Computed values

1. non-crystalline InGaZnO4, O atom (bonded to 2 In and 2 Zn; 2.75 Å from the defect) at interstitial H (charge +1; as a hydroxyl; nearest metals Zn at 2.5 Å, Zn at 2.5 Å, In at 2.6 Å, In at 2.8 Å and In at 3.1 Å): HSE06 on r2SCAN geometries (remark: such values missed their lab check; a learned potential made the glass; includes a lasting rearrangement of the glass) ¹⁷O quadrupolar coupling constant C_Q -2.55 MHz